## Sn3S4Se2 (P3m1), +3.6% biaxial strain in the (0001) plane
PBE+D3(BJ) results
strain energy: 22.44 meV/atom
average in-plane stress (tensile positive): 4.112 GPa